Within HSE06, AgTiO3 (Cmmm) is found to have a D_calc of 5.83 g/cm³ and an energy above the lowest-energy combination of other phases of 175 meV atom⁻¹.